Simulation summary

Within PET-OMat-S+D3(BJ) (machine-learned potential), SbSeCl [P63mc, no. 186] is found to have a mean atomic volume of 27.9 Å^3/atom. Within r²SCAN+SOC, AlPt5P [P4/mmm, no. 123] is found to have a mean atomic volume of 14.9 Å^3/atom.